{"compound": "(2×1) oxygen-covered Mo(110) surface (½ ML in threefold sites)", "system": "MoF6 adsorbed, lateral cell area: 1.12 nm²", "method": "r²SCAN+rVV10", "remark": "includes a rearrangement of the surface", "shortest distance from the molecule's F to the surface's Mo [Å]": 2.12, "elongation of the molecule's most stretched Mo-F bond on adsorption [%]": 18, "net Bader charge of the adsorbed molecule [e]": -1.28}